Calculated properties

1. tetragonal SnPd₂Y₂ in P4/mbm: DFT-r2SCAN g(E_F) 0.50 per eV per atom
2. trigonal NbTi₃Ge₂C₂ in P3m1: DFT-r2SCAN g(E_F) 0.46 per eV per atom
3. hexagonal FeNbB in P-62m: DFT-r2SCAN g(E_F) 0.40 per eV per atom
4. Y3Cu2Ga in P4/mmm: DFT-r2SCAN g(E_F) 0.63 per eV per atom